DFT results

When intermetallic IrAgCu4 (#6) is calculated with DFT-PBEsol, the volume is 12.7 Å^3/atom. Measurements on unstrained SiC (3C, F-43m) find a smallest direct gap of 6.0 eV (298 K). When 2H-SiC (P63mc) (+2% biaxial strain in the (0001) plane, other dimensions held) is calculated with HSE06@PBE, the theoretical minimum direct band gap is 4.804 eV. When GaAlN2 (P-6m2) is calculated with PBE0@PBE, the theoretical minimum direct band gap is 3.491 eV. Experimentally, Nb2O5 (α) has an electron mass of 4 m_e (oxygen-deficient, n-type, Seebeck effect). When B-niobia (+1.6% uniaxial strain along [010]) is calculated with DFT-PBE (remark: doubtful: differences from other cells or methods may come from unequal k-meshes, smearings or other settings), the effective mass of electrons is 1.20 m_e. We ran DFT-PBE on Hg2Zn5S6Se (R3m) (-2.25% biaxial strain in the (0001) plane) and found that its volume is 21.8 Å^3/atom. When MgGeSn4O6 (#99) (at 1.5 GPa) is calculated with rev-vdW-DF2, the theoretical minimum direct band gap is 1.222 eV. When intermetallic MnRhNiSn (#216) is calculated with DFT-PBEsol, the cell parameter a is 6.112 angstrom, the calculated density is 9.752 g cm⁻³, the mean distance to the closest neighbouring atom is 2.647 angstrom, the shortest Ni–neighbor distance in the first coordination shell is 2.647 angstrom and the largest Ni–ligand distance in the first coordination shell is 2.647 angstrom. When HfTaCrN3 (Imm2) is calculated with SevenNet-0 (machine-learned potential), the formation energy per atom is -1.06 eV atom⁻¹. We ran DFT-PBE on GeC7 (#215) and found that its volume is 7.2 Å^3/atom. In experiments on unstrained KTaO3 (cubic perovskite, Pm-3m), the highest zone-centre phonon is 838 cm⁻¹ (295 K, infrared reflectance). When cubic potassium tantalum oxide (-3.6% biaxial strain in the (001) plane) is calculated with DFT-PBEsol (remark: without LO-TO splitting), the ω_max(Γ) is 688 cm-1. When intermetallic TaNbRu2 (#99) (+3% biaxial strain in the (110) plane) is calculated with PET-OMat-S (machine-learned potential), the E_strained − E_unstrained is 22.68 meV/atom and the average in-plane stress (tensile positive) is 6.955 GPa. When mercury manganese vanadium oxide (Hg2Mn3VO8) (#2) is calculated with DFT-r2SCAN, the maximum spin magnetic moment on a single atom is 4.420 μB. We ran MACE-MPA-0 (machine-learned potential) on CdIn2Se2Te2 (#40) and found that its shear modulus (VRH average) is 12.27 GPa, its Young's modulus E in the Hill approximation is 31.57 GPa, its ω_max(Γ) of the simulation cell is 199.9 cm-1, its energy per atom referenced to the C2 atomic arrangement is 14.44 meV/atom, its ν (Hill average) is 0.287 and its longitudinal wave speed cL in a polycrystal is 2.795 km s⁻¹. We ran HSE03 on Li2HN (#160) and found that its theoretical electronic band gap is 3.79 eV. We ran DFT-PBE on potassium lanthanum ruthenium selenide (KLaRu2Se6) (#123) and found that its formation energy per atom is -0.59 eV atom⁻¹. We ran DFT-PBEsol on HgMnSSe (#160) (on the lattice of CdMnSSe) and found that its magnetization M is 0.00 μB per atom.